Compound	Case	Method	Remark	Equilibrium charge state with E$_{F}$ = E$_{VBM}$ of GaN [e]	Stable charge state at the CBM of GaN [e]
Fe on Ga's site with added H near the interface of Si3N4 on the polar faces of GaN	in the GaN, 3.2 Å away from interface 1 with Si$_{3}$N$_{4}$, gallium face (0001)	HSE	one site in one model; shallow levels aren't counted; its depth differs with its charge	1	0.00